Calculated properties

DFT-r2SCAN predicts that ruthenium-99 Mössbauer spectra of Ru6ZnP4 [#187] has an average Mössbauer isomer shift (IS) referenced to ruthenium metal of -0.45 mm/s.

DFT-r2SCAN gives LaNiGa3 [I-4m2] a principal EFG component Vzz at the La site of 3.17 ×10²¹ V/m², a η of the EFG at La of 0.00, a La NQCC (absolute value) of 15.8 MHz, a highest-frequency La NQR line of 3.38 MHz, a principal EFG component Vzz at the Ni site of -0.87 ×10²¹ V/m² and a η of the EFG at Ni of 0.00.

r²SCAN+rVV10 gives BeCdSn2As4 [#82] a mean net atomic charge of Be from Bader analysis of 1.57 e, a mean net atomic charge of Cd from Bader analysis of 0.52 e, a mean net atomic charge of Sn from Bader analysis of 0.82 e and a mean net atomic charge of As from Bader analysis of -0.93 e.

DFT-r2SCAN gives Ca2GeSiN4 [#82] a stiffness coefficient c16 of 0.0 GPa.

DFT-r2SCAN predicts that Gd11Ni4In9 [#65] has a μ_0M_s of 0.46 T and a spin polarization at EF of 14 %.

DFT-r2SCAN predicts that tin-119 Mössbauer spectra of InSn3 [#187] has a mean IS (vs. CaSnO3 or SnO2) of 2.90 mm/s.

DFT-r2SCAN predicts that Pd8P [#139] has a Pd 4d partial density of states at the Fermi level per eV per Pd atom of 1.20 and a P 3p partial density of states at the Fermi level per eV per P atom of 0.30.

r²SCAN+rVV10 gives Ca3Zn2Sb4 [#12] a wavelength of the dip in reflectivity of 540 nm and a dip reflectivity R_dip of 39 %.

r²SCAN+U predicts that FrWF6 [#15] has a principal EFG component Vzz at the Fr site of 2.57 ×10²¹ V/m², a η of the EFG at Fr of 0.18, a principal EFG component Vzz at the W site of -25.3 ×10²¹ V/m² and a η of the EFG at W of 0.68.

DFT-r2SCAN gives Hf4VIr3 [I4/mmm] an average atomic basin volume of hafnium from Bader analysis of 13.2 Å^3, an average atomic basin volume of vanadium from Bader analysis of 14.1 Å^3 and an average atomic basin volume of iridium from Bader analysis of 23.8 Å^3.

r²SCAN+rVV10 predicts that BaScAu2Sb2 [P-3m1] has a maximum ρλ over the transport axes of 148 ×10⁻¹⁶ Ω m².

DFT-r2SCAN predicts that Mn2Pd6Pt [#12] has a Mn-site μ_spin magnitude (incl. SOC) of 4.14 Bohr magnetons.